Simulation summary

## NbVO5 [Pnma], C substituting for O (site 3 of 4), 1 in 20
DFT (PBEsol) results
net spin magnetic moment per cell: 2 Bohr magnetons
largest on-site spin moment: 0.799 Bohr magnetons

## Rb2ZrBr6 (rubidium zirconium bromide) [I4/m], neutral Br monovacancy (5-fold site), 36-atom host supercell
r2SCAN+rVV10 results
net spin magnetic moment per cell: 1 Bohr magnetons
largest on-site spin moment: 0.343 Bohr magnetons

## stannite Cu2ZnGeTe4, Zr replacing Zn, 1-in-4 replacement
r2SCAN+rVV10 results
remark: doubtful
net spin magnetic moment per cell: 0.445 Bohr magnetons
largest on-site spin moment: 0.239 Bohr magnetons

## Mg2Cd3S5 (magnesium cadmium sulfide) [R3m], Ag replacing Mg (site 1 of 2), 1-in-8 replacement
DFT (PBEsol) results
remark: doubtful: the moment doesn't fit the electron count, so bands are partly filled on this k-mesh
net spin magnetic moment per cell: 0.555 Bohr magnetons
largest on-site spin moment: 0.107 Bohr magnetons